Formula, Symmetry, Case, Method, Remark, Result
alpha-quartz SiO2, P3221, "Sn on Si's site next to a vacancy of O, net spin 0 μB at charge +2 and 1 μB at charge +1", HISS, "it has rearranged away from the named sites; one charge is never the lowest (negative U); an unsure charge correction; other motions may carry the capture; the carrier changes its orbital on the way; one vibration describes it poorly; such barriers missed their lab check, and real ones can be far lower", electron capture barrier from Marcus theory (initial charge state +2) 1.15 eV
4H-SiC, P63mc, "Be on C's site, on the quasi-cubic site of C, net spin 0 μB at charge +4 and 1 μB at charge +3", DD-r2SCAN, "it has rearranged away from the named sites; an unsure charge correction; such barriers missed their lab check, and real ones can be far lower", "electron capture barrier from Marcus theory (initial charge state +4) 2.13 eV; height of the crossing point above the initial-state minimum in the configuration coordinate diagram, hole capture at q = +3 0.03 eV; nonradiative hole capture barrier in the Marcus approximation, charge state +3 before capture 0.03 eV"
diamond cubic Si, Fd-3m, "complex of interstitial sodium and a substitutional platinum dopant, spin magnetic moments of 1 and 0 μB in charge states +2 and +1, respectively", DFT (r2SCAN), "the spin is unsure; the pair isn't bound at some charges; one charge would lose its carrier to a band; other motions may carry the capture; the carrier changes its orbital on the way; such barriers missed their lab check, and real ones can be far lower", electron capture barrier from Marcus theory (initial charge state +2) 1.32 eV
β-Ga2O3, C2/m, "Te on O's site, on the O site with 3 Ga neighbours at a mean 1.91 Å, net spin 0 μB at charge +4 and 1 μB at charge +3", DD-r2SCAN, "the same atoms are lower as another defect; a lower electronic state was found; one charge is never the lowest (negative U); one vibration describes it poorly; an unsure charge correction; other motions may carry the capture; the host also self-traps holes; from an extrapolated curve; such barriers missed their lab check, and real ones can be far lower", "nonradiative hole capture barrier in the Marcus approximation, charge state +3 before capture 0.02 eV"
monoclinic HfO2, P21/c, "interstitial N, net spin 1 μB at charge +2 and 0 μB at charge +1", HISS, "other motions may carry the capture; such barriers missed their lab check, and real ones can be far lower", electron capture barrier from Marcus theory (initial charge state +2) 0.42 eV
β-Si3N4, -, "substitutional arsenic on the nitrogen site, N site with Si coordination number 3 and average bond distance 1.73 Å, supercell moment 0 μB for charge +2, 1 μB for charge +1", DFT (r2SCAN), "one charge is never the lowest (negative U); such barriers missed their lab check, and real ones can be far lower", "electron capture barrier from Marcus theory (initial charge state +2) 1.17 eV; height of the crossing point above the initial-state minimum in the configuration coordinate diagram, hole capture at q = +1 0.01 eV; nonradiative hole capture barrier in the Marcus approximation, charge state +1 before capture 0.04 eV"
wurtzite GaN, P63mc, "Si on Ga's site next to a vacancy of N, net spin 1 μB at charge +3 and 0 μB at charge +2, in a metastable form at charge +2", HISS, "one charge is never the lowest (negative U); the pair isn't bound at some charges; such barriers missed their lab check, and real ones can be far lower", "electron capture barrier from Marcus theory (initial charge state +3) 1.03 eV; height of the crossing point above the initial-state minimum in the configuration coordinate diagram, hole capture at q = +2 0.00 eV; nonradiative hole capture barrier in the Marcus approximation, charge state +2 before capture 0.01 eV"